{"compound": "Mn₂NiO₃", "space_group": "P3̄m1", "system": "neutral Mn vacancy (VMn), supercell of 48 atoms", "method": "PBE", "mean outward shift of the defect site's first shell of neighbours [Å]": 0.136, "largest shift of a host atom [Å]": 0.356}